WAsI (#187) by DFT-LDA -> density of states N(E) averaged over approximately EF ± 0.2 eV 0.733 states/eV per atom
PtCu3As2 (P-4m2), +1.5% shear strain between [001] and [110] by DFT-LDA -> density of states N(E) averaged over approximately EF ± 0.2 eV 0.377 states/eV per atom, ΔE vs. the undeformed cell 0.112 meV/atom
TaVN2 (#8) by r2SCAN meta-GGA -> density of states N(E) averaged over approximately EF ± 0.2 eV 0.399 states/eV per atom
ordered Ta0.25Nb0.75As0.5P0.5 (#8) by DFT (PBEsol) -> density of states N(E) averaged over approximately EF ± 0.2 eV 0.167 states/eV per atom
TiFe (Pm-3m) by DFT (PBEsol) -> density of states N(E) averaged over approximately EF ± 0.2 eV 0.290 states/eV per atom, average band velocity magnitude at EF 4.655 10⁵ m/s
CSi7 (R3) by DFT (PBE) -> density of states N(E) averaged over approximately EF ± 0.2 eV 0.133 states/eV per atom
As2CoNiO6 (P4mm) by DFT (PBE) -> density of states N(E) averaged over approximately EF ± 0.2 eV 0.406 states/eV per atom, spin polarization near the Fermi level -41.75 %, maximum local spin moment 0.718 Bohr magnetons
tungsten(VI) sulfide (#221) by DFT-LDA -> density of states N(E) averaged over approximately EF ± 0.2 eV 0.655 states/eV per atom, average band velocity magnitude at EF 5.227 10⁵ m/s
BaZrAl4Ge4 (#10), -1.5% biaxial strain in the (001) plane, other dimensions held by DFT (PBE) -> density of states N(E) averaged over approximately EF ± 0.2 eV 0.407 states/eV per atom, mean biaxial stress (tension positive) -2.465 GPa
TaWS2Se2 (#156) by WC -> density of states N(E) averaged over approximately EF ± 0.2 eV 0.433 states/eV per atom
YHfCoNi (#26), +2.4% uniaxial strain along [100] by DFT (PBEsol) -> density of states N(E) averaged over approximately EF ± 0.2 eV 0.706 states/eV per atom, ΔE vs. the undeformed cell 1.664 meV/atom, uniaxial tensile stress (negative in compression) 1.475 GPa
Ga4Sn3Pb (#121) by r2SCAN meta-GGA (remark: doubtful) -> density of states N(E) averaged over approximately EF ± 0.2 eV 0.466 states/eV per atom
antifluorite Mg2Sn (Fm-3m) by DFT (PBE) -> density of states N(E) averaged over approximately EF ± 0.2 eV 0.090 states/eV per atom
ordered Al0.5InGa0.5Se3 (#146) by DFT (PBEsol) (remark: doubtful) -> density of states N(E) averaged over approximately EF ± 0.2 eV 0.014 states/eV per atom
bcc metallic silver by PBE+D3(BJ)-ATM+SOC (remark: doubtful) -> density of states N(E) averaged over approximately EF ± 0.2 eV 0.287 states/eV per atom
PdNi3Ge2Si2 (#6), -1.5% biaxial strain in the (001) plane by DFT-LDA -> density of states N(E) averaged over approximately EF ± 0.2 eV 0.295 states/eV per atom
CaZrPd4P4 (#12) by r2SCAN meta-GGA -> density of states N(E) averaged over approximately EF ± 0.2 eV 0.307 states/eV per atom
PbCo2CO (#69) by RPBE -> density of states N(E) averaged over approximately EF ± 0.2 eV 0.485 states/eV per atom, spin polarization near the Fermi level -3.37 %, maximum local spin moment 0.160 Bohr magnetons
RuMoN2 (#166), at 2 GPa by r2SCAN+rVV10 -> density of states N(E) averaged over approximately EF ± 0.2 eV 0.716 states/eV per atom, average band velocity magnitude at EF 4.475 10⁵ m/s
TiTaC2 (#123) by DFT (PBE) -> density of states N(E) averaged over approximately EF ± 0.2 eV 0.302 states/eV per atom, average band velocity magnitude at EF 6.785 10⁵ m/s
CeZn5 (#191), +2.4% biaxial strain in the (11-20) plane by r2SCAN meta-GGA (remark: doubtful) -> density of states N(E) averaged over approximately EF ± 0.2 eV 0.454 states/eV per atom, spin polarization near the Fermi level 25.09 %
InBiS2 (#187) by DFT (PBE) -> density of states N(E) averaged over approximately EF ± 0.2 eV 0.219 states/eV per atom, average band velocity magnitude at EF 3.906 10⁵ m/s
ScGe2GaTe5 (#156), on the lattice of ScGe2SbTe5 by rev-vdW-DF2 -> density of states N(E) averaged over approximately EF ± 0.2 eV 0.387 states/eV per atom
WMo2 (#139) by DFT (PBE) -> density of states N(E) averaged over approximately EF ± 0.2 eV 0.571 states/eV per atom, average band velocity magnitude at EF 7.047 10⁵ m/s